First-principles data

periclase (magnesium monoxide), Al–vacancy defect pair (Al(Mg)–V(Mg)), charge 0, spin 1/2, about Cs symmetry, nucleus: Mg with 6 O at 2.03 to 2.15 Å, 2.15 Å from the atom with the most spin, mean of 2 alike by DD-PBE0 on HSE06 geometries (remark: HSE06, which gave the structure, may spread the hole too far; its structure isn't quite that of the measured centre; the isotropic part lacks core polarization) -> isotropic part of the ²⁵Mg hyperfine tensor 2.06 MHz, b(²⁵Mg) = (A∥ − a)/2 -0.26 MHz
monoclinic hafnium dioxide, Mg–Sn defect pair (Mg(Hf)–Sn(Hf)), charge -1, spin 1/2, about C1 symmetry, nucleus: Mg with 6 O at 2.01 to 2.25 Å, part of the defect, 2.17 Å from the atom with the most spin by r2SCAN on HSE06 geometries (remark: this charge is never the stable one; the isotropic part lacks core polarization) -> isotropic part of the ²⁵Mg hyperfine tensor 1.99 MHz, b(²⁵Mg) = (A∥ − a)/2 -0.19 MHz
4H-carborundum (P63mc, No. 186), Mg–Si defect pair (Mg(Si)–Si(C)), 4H polytype, charge -1, spin 1/2, on the quasi-cubic site of C and the quasi-cubic site of Si, about C3v symmetry, nucleus: Mg with 4 C at 2.03 to 2.41 Å and 4 Si at 2.40 to 2.64 Å, part of the defect, 2.4 Å from the atom with the most spin by DD-PBE0 on HSE06 geometries (remark: the isotropic part lacks core polarization) -> isotropic part of the ²⁵Mg hyperfine tensor 2.63 MHz, b(²⁵Mg) = (A∥ − a)/2 -2.52 MHz
alpha-aluminium oxide, C–Mg defect pair (C(Al)–Mg(Al)), charge -1, spin 1/2, about C1 symmetry, nucleus: Mg with 6 O at 1.94 to 2.10 Å, part of the defect, 2.96 Å from the atom with the most spin by r2SCAN on HSE06 geometries (remark: the isotropic part lacks core polarization) -> isotropic part of the ²⁵Mg hyperfine tensor -0.50 MHz, b(²⁵Mg) = (A∥ − a)/2 -0.18 MHz
monoclinic zirconium oxide, C–Mg defect pair (C(O)–Mg(Zr)), charge -1, spin 1/2, on the O site with 3 Zr at a mean 2.09 Å, about C1 symmetry, nucleus: Mg with 6 O at 2.03 to 2.43 Å and 1 C at 2.50 Å, part of the defect, 2.5 Å from the atom with the most spin by HSE06 hybrid DFT (remark: this charge is never the stable one; the isotropic part lacks core polarization) -> isotropic part of the ²⁵Mg hyperfine tensor 0.63 MHz, b(²⁵Mg) = (A∥ − a)/2 -0.13 MHz
cubic diamond (carbon), Mg–N defect pair (Mg(C)–N(C)), charge +1, spin 1, about C3v symmetry, nucleus: Mg with 1 N at 1.80 Å and 11 C at 1.87 to 2.55 Å, part of the defect, 1.87 Å from the atom with the most spin by r2SCAN on HSE06 geometries (remark: the isotropic part lacks core polarization) -> isotropic part of the ²⁵Mg hyperfine tensor 9.30 MHz, b(²⁵Mg) = (A∥ − a)/2 3.36 MHz
boron nitride (F-43m, No. 216), C–Mg defect pair (C(N)–Mg(B)), charge +1, spin 1/2, about C1 symmetry, nucleus: Mg with 3 N at 1.86 to 1.93 Å and 1 C at 1.92 Å, part of the defect, 1.93 Å from the atom with the most spin by r2SCAN on HSE06 geometries (remark: probably depends on the cell's size; the isotropic part lacks core polarization) -> isotropic part of the ²⁵Mg hyperfine tensor 5.74 MHz, b(²⁵Mg) = (A∥ − a)/2 -1.62 MHz